Relaxed structures from a DFT study of C on Ga's site at the As core of the perfect 60° dislocation in GaAs (F-43m)

They can include metastable forms and reference structures, such as a clean host or a free molecule. Learned potentials proposed many of the starting structures, and made any amorphous part.

The defect in the dipole's cell (As288CGa287, net moment 1 μB), relaxed in r2SCAN:
576
Lattice="18.9511 -19.7375 -0.8986 22.6495 19.7375 0.508 0 0 16.0337" pbc="T T T"
As 24.82 -0.434 -0.232
As 23.013 -3.712 0.005
Ga 18.339 -2.88 -0.011
Ga 25.322 -2.873 0.007
Ga 23.183 -6.176 0.137
As 16.104 -3.76 0.075
As 20.635 -16.852 0.208
Ga 23.011 -16.023 0.203
As 23.186 -13.56 0.233
As 25.609 -10.289 0.228
Ga 20.927 -9.453 0.22
As 20.873 -6.993 0.159
As 27.96 -6.928 0.203
Ga 16.273 -6.199 0.222
As 30.344 -3.44 0.182
Ga 16.117 -16.03 0.267
As 16.272 -13.575 0.327
Ga 25.555 -12.782 0.25
Ga 18.575 -12.737 0.264
As 18.621 -10.282 0.265
Ga 27.955 -9.447 0.27
Ga 30.304 -5.993 0.275
Ga 14.07 -9.483 0.387
As 14.015 -7.061 0.388
As 11.126 -0.578 0.396
As 11.785 -10.288 0.51
Ga 11.581 -2.954 0.533
Ga 32.885 -2.739 0.495
As 7.161 -7.054 0.725
Ga 9.438 -6.303 0.713
As 40.43 -0.428 0.663
As 33.513 -0.316 0.729
Ga 35.917 0.449 0.685
As 36.459 2.876 0.837
Ga 5.282 -2.847 0.908
As 9.345 -3.872 1.049
Ga 8.078 0.224 1.045
Ga 1.192 0.453 1.048
Ga 32.133 3.964 1.011
Ga 34.439 7.041 0.959
As 5.668 -0.426 1.062
As 32.128 6.356 1.064
As 8.813 2.644 1.171
As 29.896 3.112 1.159
Ga 29.817 10.27 1.169
Ga 11.353 3.42 1.277
As 11.312 5.978 1.253
Ga 13.649 6.913 1.331
Ga 27.561 7.079 1.251
As 13.66 9.436 1.278
As 27.524 9.502 1.265
Ga 25.448 3.741 1.414
As 18.41 6.152 1.41
As 25.315 6.19 1.357
Ga 20.717 6.985 1.407
As 20.68 9.448 1.381
Ga 16.006 10.269 1.352
Ga 22.984 10.287 1.358
As 23.05 12.746 1.389
As 16.073 12.758 1.356
Ga 18.433 13.561 1.4
Ga 25.354 13.597 1.351
As 14.445 -0.55 1.53
As 16.256 2.834 1.463
As 23.212 2.86 1.505
Ga 18.56 3.687 1.493
As 18.641 16.026 1.459
As 25.598 16.044 1.466
Ga 21.016 16.87 1.47
As 21.36 -0.442 1.746
Ga 16.675 0.388 1.663
Ga 23.618 0.418 1.73
As 28.273 -0.361 1.772
As 19.514 -3.716 2.021
Ga 21.794 -2.884 1.981
Ga 30.274 0.89 2.045
As 26.605 -3.661 2.056
Ga 14.96 -2.926 2.06
Ga 28.954 -2.772 2.117
Ga 19.527 -16.016 2.222
Ga 22.035 -12.734 2.239
As 22.091 -10.27 2.227
Ga 24.425 -9.462 2.222
As 17.422 -7.013 2.228
As 24.391 -6.985 2.158
Ga 19.701 -6.171 2.157
Ga 26.719 -6.141 2.183
As 17.194 -16.876 2.259
As 19.705 -13.56 2.262
Ga 15.176 -12.728 2.347
As 29.121 -10.33 2.293
Ga 17.483 -9.459 2.277
As 31.482 -6.892 2.31
As 15.198 -10.293 2.378
Ga 12.886 -6.283 2.412
As 12.786 -3.869 2.402
Ga 10.641 -9.545 2.538
Ga 33.861 -6.122 2.455
As 34.029 -3.638 2.505
As 10.631 -7.145 2.603
Ga 36.465 -2.859 2.57
As 36.978 -0.425 2.68
Ga 39.353 0.427 2.677
Ga 6.159 -6.166 2.76
C 8.482 -3.138 2.841
Ga 32.57 0.723 2.776
As 6.502 -3.683 2.862
Ga 35.456 3.792 2.863
As 35.534 6.218 2.947
As 8.921 -1.076 3.025
As 2.265 -0.404 3.047
As 33.167 3.083 2.984
Ga 4.629 0.451 3.079
As 5.187 2.867 3.104
Ga 7.638 3.593 3.132
Ga 30.992 7.107 3.093
Ga 28.761 3.902 3.179
As 7.761 6.087 3.158
As 28.713 6.312 3.237
Ga 10.139 6.877 3.232
As 30.965 9.51 3.15
As 12.667 2.674 3.312
Ga 12.49 10.315 3.26
Ga 26.423 10.341 3.285
As 26.486 12.796 3.333
Ga 13.104 0.201 3.396
As 26.597 2.91 3.423
Ga 14.989 3.62 3.427
As 14.877 6.107 3.357
As 21.892 6.168 3.415
Ga 17.207 6.96 3.4
Ga 24.172 7.021 3.365
As 17.184 9.439 3.364
As 24.138 9.479 3.351
Ga 19.514 10.265 3.384
As 19.584 12.732 3.401
Ga 21.913 13.57 3.398
Ga 24.457 16.898 3.443
As 19.771 2.86 3.521
Ga 22.046 3.708 3.494
As 22.124 16.029 3.463
As 17.894 -0.445 3.714
Ga 20.158 0.412 3.71
Ga 27.044 0.491 3.725
As 24.819 -0.436 3.776
As 23.013 -3.713 4.016
Ga 18.334 -2.878 4.007
Ga 25.321 -2.874 4.017
Ga 23.183 -6.177 4.147
As 16.094 -3.751 4.096
As 20.635 -16.853 4.219
Ga 23.011 -16.022 4.215
As 23.185 -13.56 4.243
As 25.609 -10.289 4.236
Ga 20.927 -9.453 4.23
As 20.873 -6.992 4.17
As 27.961 -6.929 4.212
Ga 16.272 -6.192 4.232
As 30.344 -3.44 4.19
Ga 16.117 -16.029 4.278
As 16.271 -13.575 4.338
Ga 25.555 -12.782 4.256
Ga 18.575 -12.737 4.276
As 18.621 -10.282 4.277
Ga 27.955 -9.448 4.277
Ga 30.304 -5.993 4.284
As 11.04 -0.725 4.282
Ga 14.069 -9.483 4.399
As 14.016 -7.059 4.406
Ga 11.622 -3.063 4.38
As 11.782 -10.283 4.528
As 9.362 -3.925 4.493
Ga 32.885 -2.739 4.504
Ga 9.432 -6.356 4.567
As 7.15 -7.072 4.748
As 40.43 -0.428 4.672
As 33.513 -0.316 4.739
Ga 35.917 0.449 4.695
As 36.459 2.876 4.848
Ga 5.276 -2.832 4.867
Ga 8.145 0.23 5.041
Ga 32.133 3.965 5.021
Ga 34.438 7.045 4.977
As 5.708 -0.419 5.08
Ga 1.192 0.452 5.058
As 8.822 2.666 5.104
As 32.128 6.357 5.075
As 29.897 3.112 5.168
Ga 29.809 10.256 5.177
Ga 11.358 3.431 5.271
As 11.314 5.984 5.257
Ga 13.653 6.914 5.337
Ga 27.558 7.072 5.257
As 13.661 9.437 5.284
As 27.518 9.494 5.274
Ga 25.356 13.601 5.347
Ga 25.447 3.738 5.421
As 18.409 6.15 5.418
As 25.312 6.186 5.365
Ga 20.715 6.984 5.414
As 20.679 9.447 5.386
Ga 16.006 10.269 5.359
Ga 22.984 10.288 5.361
As 23.051 12.747 5.388
As 16.073 12.758 5.364
Ga 18.433 13.561 5.407
As 25.593 16.05 5.393
As 14.406 -0.542 5.532
As 16.253 2.831 5.473
As 23.21 2.858 5.514
Ga 18.558 3.683 5.501
As 18.64 16.026 5.467
Ga 21.015 16.87 5.477
Ga 16.652 0.382 5.66
Ga 23.617 0.416 5.738
As 21.359 -0.444 5.754
As 28.273 -0.361 5.781
As 19.511 -3.717 6.033
Ga 21.792 -2.885 5.992
As 26.605 -3.661 6.065
Ga 14.876 -2.926 6.055
Ga 28.954 -2.772 6.127
Ga 30.274 0.891 6.054
Ga 19.528 -16.017 6.233
Ga 22.035 -12.734 6.249
As 22.091 -10.269 6.237
Ga 24.425 -9.462 6.23
As 17.417 -7.01 6.239
As 24.39 -6.985 6.167
Ga 19.697 -6.171 6.167
Ga 26.719 -6.141 6.192
As 17.195 -16.875 6.27
As 19.704 -13.56 6.273
As 29.122 -10.329 6.299
Ga 17.48 -9.457 6.287
As 31.483 -6.892 6.318
Ga 15.176 -12.726 6.359
As 15.194 -10.29 6.391
Ga 12.861 -6.27 6.419
As 12.682 -3.862 6.399
Ga 10.616 -9.477 6.53
Ga 33.862 -6.122 6.463
As 34.03 -3.638 6.514
As 10.58 -7.058 6.575
Ga 36.465 -2.858 6.579
Ga 8.448 -3.086 6.734
As 36.979 -0.424 6.69
Ga 39.353 0.427 6.686
Ga 6.071 -6.212 6.776
Ga 32.57 0.723 6.785
As 6.162 -3.781 6.873
Ga 35.455 3.792 6.874
As 2.279 -0.407 7.049
As 33.167 3.083 6.993
As 35.534 6.218 6.959
As 9.05 -0.74 7.096
Ga 4.644 0.446 7.09
As 5.198 2.863 7.111
Ga 7.654 3.573 7.122
Ga 30.993 7.113 7.103
Ga 28.761 3.906 7.187
As 7.766 6.076 7.156
As 28.714 6.316 7.245
Ga 10.139 6.878 7.24
As 30.96 9.518 7.161
As 12.673 2.705 7.32
Ga 12.492 10.316 7.268
Ga 26.392 10.305 7.295
As 26.427 12.743 7.342
Ga 13.156 0.243 7.444
As 26.597 2.911 7.431
Ga 14.993 3.639 7.435
As 14.883 6.122 7.366
As 21.882 6.157 7.423
Ga 17.212 6.967 7.408
Ga 24.161 7.004 7.373
As 17.188 9.444 7.371
As 24.114 9.456 7.36
Ga 19.517 10.268 7.39
As 19.588 12.734 7.406
Ga 21.918 13.572 7.401
Ga 24.492 16.894 7.426
As 19.765 2.854 7.53
Ga 22.04 3.699 7.503
As 22.145 16.029 7.456
As 17.88 -0.446 7.715
Ga 20.147 0.406 7.713
Ga 27.044 0.491 7.734
As 24.819 -0.436 7.784
As 23.009 -3.715 8.026
Ga 18.304 -2.88 8.003
Ga 25.319 -2.875 8.026
As 16.055 -3.748 8.085
As 20.644 -16.859 8.224
Ga 23.021 -16.025 8.222
As 23.189 -13.561 8.249
As 25.612 -10.293 8.241
Ga 20.924 -9.452 8.239
As 20.87 -6.992 8.18
As 27.962 -6.928 8.22
Ga 16.253 -6.187 8.236
Ga 23.181 -6.179 8.156
As 30.346 -3.44 8.199
Ga 16.116 -16.027 8.289
Ga 25.559 -12.787 8.258
Ga 18.574 -12.736 8.286
As 18.617 -10.28 8.287
Ga 27.957 -9.447 8.285
Ga 30.306 -5.993 8.292
As 16.269 -13.572 8.35
Ga 14.057 -9.473 8.407
As 13.995 -7.049 8.413
Ga 11.629 -3.015 8.449
As 11.139 -0.642 8.386
As 11.763 -10.253 8.518
Ga 32.889 -2.739 8.514
Ga 9.467 -6.361 8.645
As 9.456 -3.982 8.726
As 40.437 -0.431 8.677
As 33.514 -0.315 8.748
Ga 35.918 0.451 8.705
As 7.161 -7.052 8.75
Ga 5.177 -2.848 8.905
As 36.457 2.88 8.86
Ga 32.132 3.969 9.029
Ga 34.43 7.069 8.975
As 5.711 -0.437 9.088
Ga 8.13 0.329 9.079
Ga 1.201 0.444 9.063
As 8.824 2.732 9.147
As 32.126 6.36 9.084
As 29.896 3.115 9.176
Ga 29.808 10.277 9.188
Ga 11.362 3.452 9.285
As 11.318 5.999 9.267
Ga 13.655 6.924 9.347
Ga 27.558 7.074 9.267
As 13.664 9.444 9.293
As 27.518 9.495 9.283
Ga 25.446 3.737 9.43
As 18.408 6.152 9.427
As 25.312 6.184 9.373
Ga 20.714 6.982 9.423
As 20.673 9.444 9.396
Ga 16.009 10.273 9.367
Ga 22.976 10.282 9.372
As 23.034 12.74 9.4
As 16.076 12.761 9.371
Ga 18.437 13.561 9.414
Ga 25.335 13.591 9.363
As 25.518 16.043 9.439
As 16.255 2.837 9.481
As 23.209 2.856 9.522
Ga 18.558 3.686 9.51
As 18.65 16.025 9.47
Ga 21.028 16.868 9.475
As 14.442 -0.538 9.561
Ga 16.674 0.391 9.681
Ga 23.613 0.414 9.744
As 21.353 -0.444 9.759
As 28.274 -0.36 9.789
As 19.49 -3.715 10.034
Ga 21.777 -2.887 9.995
As 26.606 -3.662 10.072
Ga 14.914 -2.925 10.091
Ga 28.955 -2.771 10.134
Ga 30.275 0.893 10.062
Ga 19.533 -16.022 10.237
As 22.093 -10.272 10.243
Ga 24.429 -9.47 10.239
As 17.404 -7.004 10.244
As 24.393 -6.991 10.174
Ga 19.687 -6.169 10.173
Ga 26.719 -6.142 10.2
As 17.199 -16.88 10.275
As 19.708 -13.564 10.278
Ga 22.039 -12.736 10.256
As 29.124 -10.323 10.31
Ga 17.471 -9.451 10.294
As 31.486 -6.888 10.327
Ga 15.169 -12.716 10.367
As 15.183 -10.279 10.401
Ga 12.861 -6.254 10.44
As 12.729 -3.843 10.438
Ga 33.866 -6.12 10.472
As 34.039 -3.638 10.522
Ga 10.63 -9.506 10.564
As 10.604 -7.106 10.628
Ga 36.479 -2.86 10.587
As 36.983 -0.426 10.695
Ga 39.357 0.422 10.691
Ga 6.071 -6.211 10.778
Ga 8.461 -3.094 10.825
Ga 32.571 0.726 10.793
As 6.166 -3.781 10.876
Ga 35.45 3.809 10.88
As 33.166 3.087 11.001
As 35.523 6.241 10.964
As 9.052 -0.732 11.1
As 2.275 -0.411 11.062
Ga 4.646 0.442 11.089
As 5.203 2.864 11.121
Ga 7.651 3.614 11.149
Ga 30.989 7.117 11.111
Ga 28.76 3.905 11.196
As 7.764 6.102 11.176
As 30.961 9.52 11.168
As 12.672 2.71 11.327
As 28.712 6.315 11.254
Ga 10.143 6.888 11.251
Ga 12.494 10.321 11.278
Ga 26.391 10.305 11.302
Ga 13.144 0.246 11.441
As 26.597 2.91 11.44
Ga 14.993 3.64 11.444
As 14.882 6.123 11.374
As 21.883 6.158 11.432
Ga 17.21 6.967 11.418
Ga 24.161 7.004 11.382
As 17.185 9.444 11.381
As 24.112 9.455 11.369
Ga 19.514 10.266 11.401
As 19.581 12.732 11.418
As 26.426 12.741 11.35
Ga 21.909 13.567 11.415
As 19.766 2.855 11.539
Ga 22.041 3.7 11.511
As 22.115 16.025 11.48
Ga 24.443 16.895 11.461
As 17.893 -0.445 11.732
Ga 20.157 0.408 11.726
Ga 27.043 0.491 11.741
As 24.817 -0.436 11.791
As 23.009 -3.715 12.026
Ga 18.314 -2.879 12.026
Ga 25.318 -2.875 12.03
As 16.067 -3.746 12.126
As 20.642 -16.859 12.234
Ga 23.019 -16.025 12.228
Ga 20.925 -9.453 12.244
As 20.87 -6.992 12.182
As 27.962 -6.928 12.229
Ga 23.181 -6.179 12.16
As 30.347 -3.439 12.206
Ga 16.118 -16.03 12.29
As 23.188 -13.562 12.26
Ga 25.56 -12.79 12.284
Ga 18.575 -12.737 12.288
As 18.618 -10.282 12.288
As 25.612 -10.295 12.258
Ga 27.956 -9.448 12.297
Ga 16.255 -6.185 12.253
Ga 30.306 -5.992 12.301
As 16.271 -13.575 12.35
Ga 14.054 -9.461 12.424
As 13.993 -7.035 12.437
As 11.134 -0.633 12.405
Ga 11.627 -3.008 12.474
Ga 32.889 -2.738 12.519
As 11.765 -10.251 12.561
Ga 9.47 -6.352 12.667
As 40.433 -0.431 12.689
Ga 35.919 0.451 12.708
As 7.164 -7.05 12.755
As 9.456 -3.973 12.834
As 33.516 -0.315 12.754
Ga 5.179 -2.85 12.898
As 36.458 2.879 12.857
Ga 32.133 3.97 13.038
Ga 34.431 7.071 12.999
As 5.706 -0.437 13.095
Ga 8.121 0.336 13.068
Ga 1.194 0.444 13.07
As 32.126 6.363 13.092
As 8.822 2.734 13.161
As 29.896 3.117 13.186
Ga 29.809 10.28 13.194
Ga 11.362 3.451 13.294
As 11.318 5.999 13.277
Ga 27.559 7.076 13.276
As 13.663 9.444 13.303
As 27.52 9.497 13.29
Ga 25.447 3.739 13.439
As 18.408 6.151 13.435
As 25.313 6.186 13.382
Ga 13.655 6.925 13.355
Ga 20.714 6.982 13.432
As 20.674 9.444 13.405
Ga 16.009 10.273 13.377
Ga 22.977 10.282 13.381
As 23.035 12.74 13.411
As 16.076 12.761 13.382
Ga 18.437 13.561 13.427
Ga 25.336 13.591 13.37
As 16.254 2.835 13.49
As 23.211 2.858 13.531
Ga 18.558 3.686 13.519
As 18.65 16.025 13.491
As 25.52 16.043 13.451
Ga 21.029 16.867 13.506
As 14.44 -0.539 13.561
Ga 16.674 0.388 13.69
As 21.361 -0.444 13.77
As 28.273 -0.359 13.797
Ga 23.618 0.417 13.755
As 19.516 -3.718 14.041
Ga 21.795 -2.885 14.003
As 26.604 -3.66 14.079
Ga 14.89 -2.921 14.122
Ga 28.955 -2.771 14.141
Ga 30.275 0.893 14.067
Ga 19.528 -16.018 14.243
Ga 24.426 -9.462 14.247
As 17.418 -7.013 14.249
As 24.39 -6.985 14.181
Ga 19.698 -6.172 14.18
Ga 26.719 -6.14 14.207
As 17.195 -16.876 14.282
As 19.705 -13.56 14.285
Ga 22.036 -12.734 14.263
As 22.091 -10.269 14.25
As 29.121 -10.33 14.32
Ga 17.481 -9.459 14.299
As 31.483 -6.892 14.336
Ga 15.177 -12.727 14.37
As 15.196 -10.292 14.4
Ga 12.853 -6.23 14.463
Ga 33.862 -6.122 14.481
As 12.681 -3.815 14.502
As 34.03 -3.638 14.531
Ga 10.62 -9.468 14.598
Ga 36.465 -2.858 14.595
As 10.584 -7.049 14.683
As 36.979 -0.424 14.703
Ga 39.354 0.427 14.701
Ga 6.075 -6.21 14.778
Ga 32.57 0.723 14.799
As 6.166 -3.779 14.88
Ga 8.449 -3.07 14.928
Ga 35.456 3.79 14.885
As 33.167 3.083 15.008
As 35.535 6.216 14.967
As 9.062 -0.717 15.089
As 2.267 -0.407 15.072
Ga 4.625 0.447 15.081
As 5.195 2.861 15.131
Ga 30.995 7.118 15.12
Ga 7.653 3.567 15.183
Ga 28.762 3.909 15.205
As 7.767 6.071 15.198
As 30.963 9.523 15.176
As 12.673 2.708 15.337
As 28.715 6.32 15.264
Ga 10.14 6.876 15.264
Ga 12.491 10.316 15.287
Ga 26.395 10.307 15.309
Ga 13.152 0.245 15.441
As 26.598 2.914 15.449
As 14.883 6.123 15.383
As 21.884 6.159 15.441
Ga 17.212 6.968 15.427
Ga 24.163 7.006 15.39
As 17.188 9.445 15.391
As 24.116 9.457 15.378
Ga 19.517 10.268 15.411
As 19.588 12.735 15.429
As 26.43 12.744 15.358
Ga 21.919 13.572 15.428
As 19.768 2.856 15.547
Ga 14.994 3.641 15.452
Ga 22.042 3.702 15.52
As 22.149 16.028 15.504
Ga 24.498 16.891 15.498
As 17.895 -0.447 15.74
Ga 20.158 0.409 15.735
Ga 27.045 0.494 15.75
